First-principles data

We ran DD-PBE0 on HSE06 geometries on Cu on Ga's site in wurtzite GaN (space group P63mc) (charge -1, spin 1/2, about Cs symmetry, nucleus: Ga with 4 N at 1.92 to 1.97 Å, 3.14 Å from the atom with the most spin) and found that its e²qQ/h for ⁶⁹Ga is -8.95 MHz and its ∫(ρ↑ − ρ↓) dV over the atom's Voronoi cell is 0.002 electrons.